{"compound": "Cu2BeSiTe4", "space_group": "I-42m", "system": "(102) surface", "method": "r²SCAN", "γ_surf [J/m2]": 0.40}
{"compound": "(113̄) monoclinic Ti₂W₃N₅ surface", "space_group": "Cm, #8", "method": "r²SCAN", "γ_surf [J/m2]": 2.60}
{"compound": "(101̄2) hexagonal ThZr₂ surface", "space_group": "P6/mmm, #191", "method": "r²SCAN", "γ_surf [J/m2]": 1.58}
{"compound": "(010) orthorhombic Ca₂SnS₄ surface", "space_group": "Cmmm, #65", "method": "r2SCAN+rVV10", "γ_surf [J/m2]": 0.53}
{"compound": "MnVW4Se12", "space_group": "P-6", "system": "(0001) surface", "method": "r2SCAN+rVV10", "γ_surf [J/m2]": 0.19}
{"compound": "(111) tetragonal Li₂MgZnAs₂ surface", "space_group": "I4̄2d, #122", "method": "r²SCAN", "γ_surf [J/m2]": 0.64}
{"compound": "(010) triclinic Li₁₂Mo₆O₂₃Se surface", "space_group": "P1, #1", "method": "r²SCAN", "remark": "perhaps lowered by a distortion", "γ_surf [J/m2]": 0.43}
{"compound": "(001) orthorhombic Y₃Pd₅ surface", "space_group": "Cmcm, #63", "method": "r²SCAN", "γ_surf [J/m2]": 1.25}
{"compound": "(310) tetragonal BaPa₂P₄ surface", "space_group": "I4̄2d, #122", "method": "GGA-PBEsol", "γ_surf [J/m2]": 1.00}
{"compound": "(110) cubic Sr₆Si₂O₉Te surface", "space_group": "Fm3̄m, #225", "method": "r²SCAN", "γ_surf [J/m2]": 0.99}
{"compound": "(202̄1) MAX-phase Hf₂SnN surface", "method": "r²SCAN", "γ_surf [J/m2]": 1.40}
{"compound": "(302̄) monoclinic Li₂Ta₅Ru₃Ir₃Al₂Sn₃ surface", "space_group": "C2, #5", "method": "r²SCAN", "γ_surf [J/m2]": 2.21}
{"compound": "(110) monoclinic Zn₂₀Al₁₉Sb₃As₂₀S₁₈ surface", "space_group": "Cm, #8", "method": "r²SCAN", "γ_surf [J/m2]": 0.82}
{"compound": "(112̄) triclinic KBa₇V₄O₁₆TeI surface", "space_group": "P1, #1", "method": "r²SCAN", "γ_surf [J/m2]": 0.43}
{"compound": "CaSe", "space_group": "P63/mmc", "system": "(10-10) surface", "method": "r²SCAN", "γ_surf [J/m2]": 0.69}
{"compound": "(201̄) monoclinic TiVO₄ surface", "space_group": "C2/m, #12", "method": "r2SCAN+U+rVV10", "γ_surf [J/m2]": 0.98}